{"formula": "L10 NiCu", "case": "biaxial ε_∥ = -2.4%, (001) plane", "xc": "PBE", "average volume per atom [A^3/atom]": 11}